Computed values

## LaIr2Al2 (I4/mmm)
DFT (LDA) results
density of states within about 0.2 eV of the Fermi energy: 0.508 states/eV per atom

## Ti2Nb2VN5 (P3m1)
rSCAN results
density of states within about 0.2 eV of the Fermi energy: 0.493 states/eV per atom